IGZO (InGaZnO4) (space group #160), arsenic dopant on an indium site, 1 in every 4 substituted by HISS → calculated widest gap near the Fermi level 3.105 eV, calculated gap between filled and empty levels 3.105 eV; vs expt.: undoped InGaZnO4 (phase not stated): band gap = 3.4 eV
Ga2Al2AsSb3 (space group #1) by HSEsol → calculated widest gap near the Fermi level 0.978 eV, calculated gap between filled and empty levels 0.978 eV
Hf3Ti2Se10 (space group #164) by HSE06+D3(BJ) → calculated widest gap near the Fermi level 0.597 eV, calculated gap between filled and empty levels 0.597 eV
NaY2AgSe4 (space group P2/m), neutral Y vacancy (site 1 of 2), 32-atom cell by DFT-HSE06 (remark: doubtful: a hybrid seldom loses a moment, so this one has probably kept a false state from its start) → calculated widest gap near the Fermi level 1.974 eV, calculated gap between filled and empty levels 0.000 eV, net spin moment of the cell 0.000 μB, largest spin moment on one atom 0.000 μB